Simulation summary

Na$_2$NiRuAs$_2$ [No. 72]; r²SCAN; spin polarisation of the current, negative for the minority spin: 0.0 %; lowest plasma frequency of any direction: 1.14 eV; highest plasma frequency of any direction: 3.60 eV; resistivity times mean free path: 20.3 10⁻¹⁶ Ω m²; resistivity times mean free path, along the best axis: 12.6 10⁻¹⁶ Ω m²; resistivity times mean free path, along the worst axis: 100.4 10⁻¹⁶ Ω m²
TaNCl$_2$ [No. 44]; r²SCAN; electronic permittivity: 6.38
lanthanum nickel dicarbide (LaNiC$_2$) [No. 38]; r²SCAN; magnetic moment: 0.00 μB/atom
PbGaO(BO$_3$) [No. 62]; r²SCAN; hole mass in the heaviest direction: 4.40 mₑ; holes' distance to the next band at their edge: 0.45 eV; electrons' least distance to the next band, among the states near their edge: 0.20 eV; holes' least distance to the next band, among the states near their edge: 0.25 eV; distance from the electrons' edge to the other spin's: 0.00 eV; distance from the holes' edge to the other spin's: 0.00 eV